First-principles data

A two-dimensional (2D) nanosheet of InTe (space group R3m, #160) (3 layers) was studied in PBE+D3(BJ) (remark: doubtful), where its electron affinity equals 4.19 eV. Within GGA-PBEsol, a sheet of ZrSSe is found to have an electron affinity of 5.37 eV. Within GGA-PBEsol, the (100) facet of scrutinyite-type SnO$_2$ (7.2 Å film) is found to have an electron affinity of 6.69 eV. In the lab, SnO2 (P42/mnm) shows an electron affinity of 4.8 eV. Within GGA-PBE, a two-dimensional (2D) nanosheet of Hf$_3$SeS$_5$ (space group P31m, #157) (1 layer) is found to have an electron affinity of 5.17 eV. The (110) facet of cubic GaP (3.9 Å film) was studied in PBE+D3(BJ), where its electron affinity equals 3.75 eV. Experimentally, the (110) surface of GaP (F-43m) has an electron affinity of 3.45 eV (single crystal, (110) face, cleaved surface, approximate preliminary value, photoemission). The (110) facet of MgCrO$_4$ (space group I4$_1$/amd, #141) (4.7 Å film) was studied in r²SCAN (remark: doubtful), where its electron affinity equals 5.78 eV. The (001) facet of cubic ZrOS (5.7 Å film) was studied in RPBE, where its electron affinity equals 3.12 eV. The (010) facet of TaNbO$_5$ (space group P2$_1$/m, #11) (5.7 Å film) was studied in r²SCAN+D3(BJ)-ATM, where its electron affinity equals 3.56 eV. Within GGA-PBEsol, the (100) facet of monoclinic InGaO$_3$ (12.7 Å film) is found to have an electron affinity of 4.94 eV. Within BLYP, the (110) facet of HfPtS$_2$Se$_2$ (space group Imm2, #44) (15.8 Å film) is found to have an electron affinity of 5.09 eV. A (11$\bar{2}$0) thin film of ordered In$_{0.5}$Ga$_{0.5}$P$_{0.5}$As$_{0.5}$ (about 8 Å thick (on the ordered crystal's own axes), with N for the outermost As) was studied in GGA-PBE, where its electron affinity equals 4.19 eV. The (11$\bar{2}$0) facet of ordered Si$_{0.5}$Ge$_{0.5}$ (space group P$\bar{3}$m1, #164) (7.9 Å film, hydrogen-capped) was studied in GGA-PBEsol, where its electron affinity equals 3.38 eV.